First-principles data

With HSE12s, we obtain for InAl₆N₇ (R3m) (+1% [0001] uniaxial strain) a calculated E_g of 2.52 eV. Calculations on Pb₂TiF₈ (C2/m) with HSE06 yield a calculated E_g of 4.42 eV. Calculations on B2PAs (P-4m2) with LDA yield a calculated E_g of 0.95 eV. Calculations on AlLa2 (P4/mmm) (on the lattice of MgLa2) with LDA yield a calculated E_g of 0.00 eV.